First-principles data

a superlattice of alternating (111) layers of perovskite SrTiO$_3$ and BaTiO$_3$ (1/3 cation-layer stacking, stress-free) was studied in HSE06 on r2SCAN+rVV10 geometries (remark: not checked against measurements), where its energy with respect to 0.25 SrTiO$_3$ + 0.75 BaTiO$_3$ in their perovskite phases equals 26.6 meV per formula unit.